Computed values

ordered GeS0.2Se0.4Te0.4 [R3m]; PET-OMAD-S (machine-learned potential); formation energy: -0.18 eV per atom
CaLa2In [P4/mmm]; GGA-PBEsol; density: 5.531 g/cm³; mean distance to the nearest neighbour: 3.372 Å; lattice constant a: 4.180 Å; lattice constant c: 7.434 Å; mean distance from the In site to its 8 nearest neighbours: 3.372 Å
ordered PbSnSeTe0.5S0.5 [Cm]; vdW-DF2; formation energy: -0.54 eV per atom
La2Ru2GeSi [P4mm]; r²SCAN; lattice constant a: 4.291 Å; lattice constant c: 7.134 Å; density: 7.341 g/cm³; mean distance to the nearest neighbour: 2.662 Å; shortest distance from Ge to its first shell of neighbours: 2.512 Å; longest distance from Ge to its first shell of neighbours: 2.512 Å
NaGaO2 [I-42d]; mTASK; calculated smallest direct gap: 5.307 eV
PrScPt2Zn [F222]; PBEsol+SOC; density of states within about 0.4 eV of the Fermi level: 1.708 states/eV per atom; largest spin moment on one atom: 1.958 μB; largest orbital moment on one atom, in size: 1.776 μB
LaLu3N2Se2F2 [Cm], +0.5% isotropic strain within the (010) plane; r²SCAN; calculated smallest direct gap: 2.161 eV
CsTlBr2 [R-3m]; r²SCAN; formation energy: -1.58 eV per atom